DFT-r2SCAN gives Nb₂V₄Co₃N₃ (space group C2/c, no. 15) a N 2p orbital occupancy per atom of 4.1 and a band center ε_2p − EF of occupied N states of -6.25 eV. DFT-r2SCAN gives AgPO₄ (space group C2/c, no. 15) an Ag 4d orbital occupancy per atom of 9.1, a centroid of the occupied Ag 4d PDOS (E_VBM = 0) of -3.52 eV, a P 3p orbital occupancy per atom of 1.0, a centroid of the occupied P 3p PDOS (E_VBM = 0) of -4.94 eV, an O 2p orbital occupancy per atom of 4.9 and a centroid of the occupied O 2p PDOS (E_VBM = 0) of -2.88 eV. r2SCAN+rVV10 gives Na₂SnGeSe₄ (space group Pmn2₁, no. 31) a Se 4p orbital occupancy per atom of 4.7 and a centroid of the occupied Se 4p PDOS (E_VBM = 0) of -2.02 eV. DFT-r2SCAN predicts that Ba2Ca3Rh2 (space group C2/m) has a Ba 5p orbital occupancy per atom of 6.0, a band center ε_5p − EF of occupied Ba states of -13.81 eV, a Rh 4d orbital occupancy per atom of 9.1 and a band center ε_4d − EF of occupied Rh states of -1.61 eV.